Formula, Space group, System, Theory, Remark, Result
HfNb₃O₆, R-3, -, hybrid DFT (HSE06), -, calculated bandgap 2.0 eV
Cu₈P₂S₅(010) surface, Cm, -, DFT (r2SCAN), perhaps lowered by a distortion, surface energy γ 0.4 J m-2
Ni2InSnO6, R3, -, DFT (r2SCAN), -, density ρ 6.85 g/cm^3; decomposition energy (negative if stable) 53 meV per atom; E_coh 4.68 eV per atom
Hf₂Zr₄AgHg(112) surface, Pmmm, -, r2SCAN+rVV10, -, surface energy γ 2.0 J m-2
Li₈Ag₃₁AuF₄₀(1-10) surface, P1, -, DFT (r2SCAN), -, surface energy γ 0.5 J m-2
TiV2MoO10, P21, -, r2SCAN+U, -, mean atomic volume 15 Å3/atom
Zr₃PS₄, R-3m, -, DFT (r2SCAN), -, bulk modulus K 32 GPa
Bi4Ti3O12, Pc, (11-1) surface, DFT (r2SCAN), -, surface energy γ 0.9 J m-2
CaTa₂Ru₃, P4/mmm, -, DFT (r2SCAN), -, density ρ 11.37 g/cm^3; decomposition energy (negative if stable) -5 meV per atom; E_coh 6.49 eV per atom; electronic density of states at the Fermi level N(EF) 0.28 per eV per atom
K₁₆Hg₅Te₈(118) surface, P4/mmm, -, r2SCAN+rVV10, -, VBM depth below vacuum 3.6 eV
Cs₂Ta(O₂)ClF₄, Cmc2₁, -, r2SCAN+rVV10, -, formation energy from the elements -2.8 eV per atom
Ag₃AsO₄(110) surface, I-42m, -, DFT (r2SCAN), -, surface energy γ 0.4 J m-2
Ni₃SnN(111) surface, Pm-3m, nonmagnetic calculation, DFT (r2SCAN), -, workfunction 4.8 eV
CsIr₂Ge₂(001) surface, I4/mmm, slab: large, the study of adsorption in BEEF-vdW (on RPBE's structures), -, standard deviation of the hydrogen adsorption energy over the BEEF-vdW ensemble 0.07 eV; Bayesian error estimate for the CO adsorption energy (BEEF-vdW) 0.24 eV; σ_BEEF-vdW(ΔE_ads(H) − ΔE_ads(CO)) 0.19 eV
Na₂O₂, I4₁/acd, -, DFT (r2SCAN), -, modulus of rigidity (G) 24 GPa; Young modulus 63 GPa
Cd₂BeO₃, Cmc2₁, -, hybrid DFT (HSE06), -, mean atomic volume 12 Å3/atom
LaPd₂, Fd-3m, -, DFT (r2SCAN), -, mean atomic volume 20 Å3/atom
Ba₂Sb₂O₅, Pnma, -, DFT (r2SCAN), -, formation energy from the elements -2.3 eV per atom
SrSi₂S₅, I-42d, -, DFT (r2SCAN), -, bulk modulus K 36 GPa
CsVN₂, Fd-3m, -, r2SCAN+rVV10, -, area-weighted mean surface energy from the Wulff construction 1.39 J m-2; fraction of the Wulff shape covered by the predominant {hkl} family 53 %; flatness of the Wulff construction 1; equilibrium crystal shape (ECS) elongation 1; Wadell sphericity of the Wulff polyhedron 0.94; formation energy at a particle size of 5 nm -0.829 eV per atom
As₂S₃, P6₃cm, -, r2SCAN+rVV10, -, smallest principal effective mass of holes 1.08 m_0; mh* along the heaviest direction 1.95 m_0; energy separation between the VBM and the opposite-spin valence band edge 0.00 eV; VB1–VB2 splitting at the VBM 1.13 eV
Ni₅Cr₂O₈, Immm, -, r2SCAN+U, -, modulus of rigidity (G) 101 GPa; Young modulus 257 GPa
AlVO3, R-3, (01-12) surface, DFT (r2SCAN), -, surface energy γ 1.6 J m-2
LiNiVO₄, P4₁22, -, r2SCAN+U, -, bulk modulus K 135 GPa
NaSbO₂, C2/c, -, DFT (r2SCAN), -, density ρ 4.40 g/cm^3; decomposition energy (negative if stable) 21 meV per atom; E_coh 3.92 eV per atom
Mg4Cd10SnTe16, Cm, -, r2SCAN+rVV10, -, net magnetization 0.0 μB per atom
LiSnP, P63mc, (10-11) surface, r2SCAN+rVV10, may be polar, surface energy γ 0.7 J m-2
Ni₈OSe₁₅, P1, -, DFT (r2SCAN), -, mean atomic volume 18 Å3/atom
CoVTe2, P-3m1, -, DFT (r2SCAN), -, net magnetization 1.0 μB per atom
BiNb₂SbO₈, P2₁, -, "the study of doping limits (r2SCAN, against HSE06's band edges)", -, p-type Fermi-level pinning energy above the valence-band maximum 1.39 eV
SiI₂, P6₃/m, -, r2SCAN+rVV10, -, net magnetization 0.0 μB per atom
CsNb₅O₁₃, C2/m, -, DFT (r2SCAN), -, density ρ 4.50 g/cm^3; decomposition energy (negative if stable) 49 meV per atom; E_coh 6.49 eV per atom